Calculated properties

wurtzite AlN doped with 66.7% Ga on the cation sites, zero external stress, random alloy modelled by one Ga32Al16N48 SQS / DFT-LDA / a-axis lattice constant 3.130 angstrom / c 5.084 angstrom
wurtzite Al0.75Sc0.25N with Ge on 6.25% of the cation sites and compensating vacancies on 2.08% of the cation sites, stress-free, one quasi-random Al32Sc12Ge3N48 cell / r2SCAN+rVV10 (remark: not checked against measurements) / a-axis lattice constant 3.224 angstrom / c 5.014 angstrom
InAuLa in P-62m, no. 189 / r2SCAN meta-GGA / cell parameter a 7.835 angstrom / lattice constant c 4.308 angstrom; vs experiment: a = 7.727, c = 4.315 Å (Fe2P type, X-ray powder diffraction)
polar Pca2₁ Hf0.5Zr0.5O2 containing Al on 12.5% of cation sites together with compensating O-site vacancies on 3.12% of O sites, (111) film, 0% epitaxial strain, one Hf14Zr14Al4O62 SQS supercell / GGA-PBEsol (remark: not checked against measurements; a more distorted form of the stress-free polar phase is lower) / a-axis lattice constant 5.216 angstrom / lattice parameter b 4.988 angstrom / c 5.031 angstrom
wurtzite AlN doped with 4.17% Gd on the cation sites, zero external stress, random alloy modelled by one Al46Gd2N48 SQS / r2SCAN meta-GGA (remark: not checked against measurements) / a-axis lattice constant 3.138 angstrom / c 5.017 angstrom
wurtzite AlN with Li on 8.33% of the cation sites and V on 8.33% of the cation sites, stress-free, one quasi-random Al40Li4V4N48 cell / HSE06 hybrid DFT (remark: not checked against measurements; only r2SCAN+rVV10 found the lowest electronic state) / a-axis lattice constant 3.136 angstrom / c 4.937 angstrom
anatase TiO2 with 1 Mg for Ti and 1 interstitial Mg in 16 formula units, lowest arrangement found, stress-free, space group Pmm2, the ideal anatase cell's axes a ≤ b / DFT-LDA (remark: not checked against measurements) / a-axis lattice constant 3.776 angstrom / b 3.802 angstrom / lattice constant c 9.353 angstrom / volume per formula unit 33.57 Å^3
sphalerite-structure GaN:(Zn,Ti) with 12.5 at.% Zn and 12.5 at.% Ti relative to all cations, zero external stress, random alloy modelled by one Ga36Zn6Ti6N48 SQS / r2SCAN+rVV10 (remark: not checked against measurements) / a-axis lattice constant 4.512 angstrom